First-principles data

Within HSE06 on r²SCAN geometries, an O atom (bonded to 1 In, 1 Ga and 1 Zn; 3.04 Å from the defect) at an O vacancy (charge 0; the missing O was bonded to 1 In, 1 Ga and 2 Zn; nearest metals In at 1.6 Å, Ga at 1.9 Å, Zn at 2.1 Å, Zn at 2.1 Å and Zn at 3.5 Å) in amorphous oxide with a metal composition of In:Ga:Zn = 1:3:6 (remark: such values missed their lab check; a learned potential made the glass) is found to have a ¹⁷O quadrupolar coupling constant C_Q of 4.15 MHz.

The band of the rock of CH3 bonded to Al and Mo (mixed with the rock of CH3 bonded to Al; the lower in wavenumber of 2 such; one mode per cell) at the reacting site after the step AlMe3 → AlMe2* + Me* on bare Mo(110) surface (lateral cell size 1.1 nm²) was studied in r²SCAN+rVV10 (remark: not checked against measurements; the product may have lower forms), where its IR intensity per cell with the field normal to the surface equals 0.0 km/mol.

Within HSE06 ΔSCF on r²SCAN+rVV10 geometries, a Si atom (bonded to 3 Cl and Si) of intact adsorbed Si2Cl6 on pristine monoclinic HfO2(-111) (surface coverage 0.76 nm⁻²) (remark: its lab check passed, but had no case like this; at best metastable, as a reacted form is lower) is found to have a Si 2p3/2 core ionization energy (relative to the vacuum level of the surface with no adsorbate, calibrated using one experimental peak) of 107.75 eV.

Co on Ta's site in ferroelectric LiTaO3 (space group R3c) was studied in r²SCAN (remark: this charge state isn't settled), where its net atomic charge of Co from Bader analysis, defect charge state +6 equals 1.76 e, its net atomic charge of Co from Bader analysis, defect charge state +3 equals 1.79 e and its net atomic charge of Co from Bader analysis, defect charge state -2 equals 1.56 e.

The reaction As-As + HCl → As-Cl + H-As of one molecule with one As-As bond in a-As2Se3 (at one 2.5 Å bond picked as typical, with the attacked As bonded to 2 Se and 1 As, and the leaving As to 2 Se and 1 As at angles of 89° and 101° to the bond, at the transition state) was studied in r²SCAN+rVV10 (remark: a learned potential made the glass; the highest of 2 saddles), where its Bader atomic charge Q of the attacked arsenic centre equals 0.66 e, its net atomic charge of the leaving As from Bader analysis equals 0.53 e, its Bader charge of the chlorine from the molecule equals -0.54 e and its Bader charge of the transferred hydrogen equals -0.13 e.

Within r²SCAN, La at the Hf position adjacent to a Si-on-Hf antisite in HfSiO4 (space group I41/amd, #141) (charge-state-specific ground-state geometry) (remark: not checked against measurements) is found to have an Ω_rel for q = -1 with EF at the valence-band maximum of 8.8 Å3, a V_rel (q = -1, EF = CBM) of 4.9 Å3, a dE_f/dε_∥ ((001) biaxial strain, tension positive, charge state -1, EF = E_VBM) of -179 meV/%, a rate of change of the formation energy with uniaxial-stress tensile strain along [100], q = -1, Fermi energy at the valence band edge, lowest value over orientations of -200 meV/% and a formation energy change per unit tensile strain under [100] uniaxial stress, highest value over orientations, q = -1, EF at the valence band maximum of 30 meV/%.

Within ωB97M-V//r²SCAN+rVV10, CH4/GaN(0001), H on 3/4 of the outermost Ga atoms (0.95 intact molecules per nm²) (remark: not checked against measurements; the slab has an unscreened polarization field) is found to have a ΔE_ads (negative means binding) of -0.41 eV.

Within G0W0@ωB97X-D3(BJ)//ωB97X-D3(BJ), gaseous RuH(hfac)(CO)2 (name: dicarbonyl(hexafluoroacetylacetonato)hydridoruthenium) (remark: not checked against measurements) is found to have an EB of occupied level 13 (numbered from the HOMO, degenerate levels grouped) of 16.0 eV, an EB of occupied level 14 (numbered from the HOMO, degenerate levels grouped) of 16.1 eV, an EB of occupied level 15 (numbered from the HOMO, degenerate levels grouped) of 16.3 eV, an EB of occupied level 16 (numbered from the HOMO, degenerate levels grouped) of 16.4 eV, an EB of occupied level 17 (numbered from the HOMO, degenerate levels grouped) of 16.8 eV and an EB of occupied level 18 (numbered from the HOMO, degenerate levels grouped) of 17.0 eV.